compound, symmetry, case, method, result
SnGe3Se4, Pm, -1.2% uniaxial deformation along [010], HSE, computed band gap 1.04 eV
TiMoRu2N2, P4mm, -, DFT-LDA, V/N 11.4 Å³/atom
In2GaAlSb4, Pmm2, "uniaxial strain ∥ [010]: +2%, transverse dimensions constant", DFT-LDA, "σ (uniaxial, tension positive) 1.597 GPa"
HgZnAl6, P4/mmm, -, GGA-PBEsol, heat of formation 0.07 eV atom⁻¹